perovskite KMgF3 (Pm-3m) by DFT (PBEsol) → electron band mass 0.51 mₑ
CsZnP (P6₃/mmc, No. 194) by WC → electron band mass 0.33 mₑ
In₂GaAlSb₃P (P1, No. 1) by PBEsol+D3(BJ) (remark: doubtful: the gap is so narrow that the bands may be inverted) → electron band mass 0.02 mₑ
Ba2Ag2Cd2S5 (C2/m) by DFT (r2SCAN) → electron band mass 0.26 mₑ
Ba₃SSe₂ (P3̄m1, No. 164) by DFT (LDA) → electron band mass 0.42 mₑ
MgSbS₂Br (C2/m, No. 12) by DFT (LDA) → electron band mass 0.38 mₑ
MgCdGe₂P₄ (I4̄, No. 82) by MS0 (remark: doubtful) → electron band mass 0.26 mₑ
SnPbCl₄ (P1̄, No. 2) by DFT (r2SCAN) → electron band mass 0.70 mₑ
Ba₃Se₂Te (P3̄m1, No. 164) by GLLB-SC → electron band mass 0.42 mₑ
Ba₂LiO₂Br (R3̄m, No. 166) by DFT (r2SCAN) → electron band mass 0.51 mₑ
Pb₃SSe₂ (P3̄m1, No. 164) by hybrid DFT (HSE06) (remark: doubtful) → electron band mass 0.15 mₑ
CdZn₃SeTe₃ (R3m, No. 160) by DFT (PBEsol) → electron band mass 0.08 mₑ